We ran HSE06 on Sr₃CrSn₂O₉ [C2/m] and found that its computed band gap is 2.38 eV.

We ran r2SCAN on Y2W2O9 [P-1] and found that its electron density of states mass is 5.8 m_e, its effective density of conduction states at 300 K is 3.5e+20 per cm³, its distance to the next conduction band is 0.27 eV, its hole mass is 6.6 m_e, its hole density of states mass is 9.4 m_e and its effective density of valence states at 300 K is 7.2e+20 per cm³.